1. Mo monomer on Co(0001) with a quarter of the first-layer atoms replaced by Ge: RPBE (remark: functionals disagree on its spin; the added element's arrangement is assumed) nearest-neighbor Co distance at the saddle point of the minimum-barrier hop 2.11 Å, z_TS − z_top(clean) for the lowest-barrier hop 1.38 Å, Bader charge at the saddle point of the lowest-barrier hop 0.33 e, absolute Hirshfeld spin moment of the adatom at the saddle point of the easiest hop 0.43 Bohr magnetons